4H-SiC (space group P6₃mc, no. 186), defect pair of Ga on the Si site and a vacant C site, 4H polytype, charge 0, spin 1/2, on the hexagonal site of Si and the quasi-cubic site of C, about Cs symmetry, nucleus: C with 4 Si at 1.88 to 1.91 Å, 1.89 Å from the atom with the most spin by DFT-HSE06 => isotropic ¹³C hyperfine coupling constant 24.3 MHz, dipolar ¹³C hyperfine coupling constant T (A∥ = a_iso + 2T) 2.26 MHz, ∫(ρ↑ − ρ↓) dV over the atom's Voronoi cell 0.027 electrons, local s-channel spin population (PAW-sphere projection) 0.004 electrons, l = 1 component of the spin population in the atom's PAW sphere 0.010 electrons
diamond (C), substitutional Zn, charge +1, spin 3/2, about Td symmetry, nucleus: C with 4 C at 1.54 to 1.55 Å, 2.54 Å from the atom with the most spin, mean of 12 alike by DFT-HSE06 => isotropic ¹³C hyperfine coupling constant 1.80 MHz, dipolar ¹³C hyperfine coupling constant T (A∥ = a_iso + 2T) -0.36 MHz, ∫(ρ↑ − ρ↓) dV over the atom's Voronoi cell 0.011 electrons, local s-channel spin population (PAW-sphere projection) 0.001 electrons, l = 1 component of the spin population in the atom's PAW sphere 0.008 electrons
beta-Si₃N₄, defect pair of C on the N site and antisite Si on the N sublattice, charge -1, spin 1/2, on the N site with 3 Si at a mean 1.73 Å and the N site with 3 Si at a mean 1.73 Å, about C1 symmetry, nucleus: C with 4 Si at 1.82 to 1.95 Å, part of the defect, 3.37 Å from the atom with the most spin by r2SCAN on HSE06 geometries (remark: this charge is never the stable one; in a test radical the isotropic part was over 25% off the all-electron value) => isotropic ¹³C hyperfine coupling constant 87.2 MHz, dipolar ¹³C hyperfine coupling constant T (A∥ = a_iso + 2T) 6.39 MHz
Ge, defect pair of substitutional C and substitutional N, at the measured lattice, charge -2, spin 1/2, about C1 symmetry, nucleus: C with 1 N at 1.24 Å and 2 Ge at 2.05 to 2.10 Å, part of the defect, 4.3 Å from the atom with the most spin by DD-PBE0 on HSE06 geometries (remark: probably depends on the cell's size) => isotropic ¹³C hyperfine coupling constant 2.58 MHz, dipolar ¹³C hyperfine coupling constant T (A∥ = a_iso + 2T) -0.15 MHz, ∫(ρ↑ − ρ↓) dV over the atom's Voronoi cell 0.003 electrons
monoclinic Ga₂O₃, C interstitial defect, charge +1, spin 1/2, about C1 symmetry, nucleus: C with 2 O at 1.34 to 1.40 Å and 1 Ga at 1.89 Å, part of the defect and with the most spin by DFT-HSE06 (remark: this charge is never the stable one) => isotropic ¹³C hyperfine coupling constant 112 MHz, dipolar ¹³C hyperfine coupling constant T (A∥ = a_iso + 2T) 73.9 MHz, ∫(ρ↑ − ρ↓) dV over the atom's Voronoi cell 0.656 electrons, local s-channel spin population (PAW-sphere projection) 0.028 electrons, l = 1 component of the spin population in the atom's PAW sphere 0.372 electrons
h-BN (space group P6₃/mmc, no. 194), defect pair of C on the N site and a vacant B site, at the measured lattice, charge -1, spin 1/2, about C1 symmetry, nucleus: C with 2 B at 1.56 to 1.69 Å and 1 N at 1.59 Å, part of the defect and with the most spin by DD-PBE0 on HSE06 geometries (remark: a lower, rearranged state exists) => isotropic ¹³C hyperfine coupling constant 75.5 MHz, dipolar ¹³C hyperfine coupling constant T (A∥ = a_iso + 2T) 58.1 MHz, ∫(ρ↑ − ρ↓) dV over the atom's Voronoi cell 0.621 electrons
alpha-Al2O3 (space group R-3c), C on Al's site next to La on Al's site, charge -2, spin 1/2, about C1 symmetry, nucleus: C with 2 O at 1.41 to 1.43 Å, 1 Al at 2.11 Å and 1 La at 2.78 Å, part of the defect and with the most spin by DFT-HSE06 => isotropic ¹³C hyperfine coupling constant 245 MHz, dipolar ¹³C hyperfine coupling constant T (A∥ = a_iso + 2T) 84.2 MHz, ∫(ρ↑ − ρ↓) dV over the atom's Voronoi cell 0.724 electrons, local s-channel spin population (PAW-sphere projection) 0.047 electrons, l = 1 component of the spin population in the atom's PAW sphere 0.423 electrons